DFT results

Crystal; Space group; Functional; Result
molybdenum ditelluride; R3m; r²SCAN+rVV10; "exfoliation energy 22.0 meV/Å²; exfoliation energy per atom 80 meV per atom; monolayer E_vac − E_VBM 5.08 eV; monolayer electron affinity χ 3.90 eV"
GaSnICl4; C2/m; r²SCAN+rVV10; "exfoliation energy 9.7 meV/Å²; exfoliation energy per atom 58 meV per atom; monolayer E_vac − E_VBM 6.80 eV"
SiPF; P3m1; r²SCAN+rVV10; "exfoliation energy 12.3 meV/Å²; exfoliation energy per atom 44 meV per atom; ΔV_vac across the monolayer 1.02 eV; geometric thickness of one layer (without vdW radii) 2.54 Å"
MgSnGe2Cl8; P-1; r²SCAN+rVV10; "exfoliation energy 16.8 meV/Å²; exfoliation energy per atom 67 meV per atom; interlayer binding energy without relaxation of the isolated layer 23.5 meV/Å²"
niobium diselenide; P-6m2; r²SCAN+rVV10; "exfoliation energy 22.5 meV/Å²; exfoliation energy per atom 78 meV per atom; monolayer E_vac − E_VBM 5.60 eV; monolayer electron affinity χ 5.52 eV"
CoRe2O8; P-3m1; r²SCAN+U+rVV10; "exfoliation energy 27.4 meV/Å²; exfoliation energy per atom 71 meV per atom; monolayer E_vac − E_VBM 8.02 eV"
NiPt2F11; Ibam; r²SCAN+U+rVV10; "exfoliation energy 11.3 meV/Å²; exfoliation energy per atom 33 meV per atom; interlayer binding energy without relaxation of the isolated layer 47.4 meV/Å²; monolayer work function 8.83 eV"
TaBTe; R-3m; r²SCAN+rVV10; "exfoliation energy 28.5 meV/Å²; exfoliation energy per atom 45 meV per atom; monolayer DOS at EF 0.16 per eV per atom; monolayer work function 4.14 eV; geometric thickness of one layer (without vdW radii) 7.05 Å"
Ag2MnP2S6; C2/c; r²SCAN+rVV10; "exfoliation energy 20.5 meV/Å²; exfoliation energy per atom 64 meV per atom; monolayer E_vac − E_VBM 5.84 eV; monolayer electron affinity χ 3.53 eV; geometric thickness of one layer (without vdW radii) 3.43 Å"
NiTe2Se2; C2/m; r²SCAN+rVV10; "exfoliation energy 23.7 meV/Å²; exfoliation energy per atom 94 meV per atom; monolayer DOS at EF 0.48 per eV per atom; monolayer work function 5.09 eV; net magnetic moment of the monolayer 0.25 μB per formula unit"
MnPdTe2; R3m; r²SCAN+rVV10; "exfoliation energy 26.6 meV/Å²; exfoliation energy per atom 98 meV per atom; monolayer DOS at EF 0.53 per eV per atom; ΔV_vac across the monolayer 0.15 eV; net magnetic moment of the monolayer 3.82 μB per formula unit"
Sr2NiSi; R3m; r²SCAN+rVV10; "exfoliation energy 47.6 meV/Å²; exfoliation energy per atom 174 meV per atom; monolayer work function 2.99 eV; geometric thickness of one layer (without vdW radii) 3.90 Å; lattice strain on going from bulk to free-standing monolayer 2.0 %"
zinc phosphorus trisulfide; P-1; r²SCAN+rVV10; "exfoliation energy 15.8 meV/Å²; exfoliation energy per atom 50 meV per atom; monolayer E_vac − E_VBM 6.70 eV; monolayer electron affinity χ 3.24 eV"
chromium diselenide; P-3m1; r²SCAN+rVV10; "exfoliation energy 29.4 meV/Å²; exfoliation energy per atom 105 meV per atom; monolayer DOS at EF 0.59 per eV per atom; monolayer work function 6.06 eV; net magnetic moment of the monolayer 2.29 μB per formula unit"
BaIrGa; P4/nmm; r²SCAN+rVV10; "exfoliation energy 31.5 meV/Å²; exfoliation energy per atom 103 meV per atom; monolayer E_vac − E_VBM 2.21 eV"
Ca4GaN; Cmcm; r²SCAN+rVV10; "exfoliation energy 58.0 meV/Å²; exfoliation energy per atom 163 meV per atom; exfoliation energy relative to a lower-energy bulk stacking 62.8 meV/Å²; monolayer DOS at EF 0.51 per eV per atom; monolayer work function 2.79 eV"